{"compound": "2H-molybdenum disulfide", "system": "Mg dopant on a Mo site", "method": "HSE06", "shortest Mg–S separation, defect charge 0 [angstrom]": 2.47, "off-center displacement of Mg (charge state 0) [angstrom]": 0.01, "shortest Mg–S separation, defect charge -1 [angstrom]": 2.47, "off-center displacement of Mg (charge state -1) [angstrom]": 0.02, "shortest Mg–S separation, defect charge -2 [angstrom]": 2.47, "off-center displacement of Mg (charge state -2) [angstrom]": 0.02}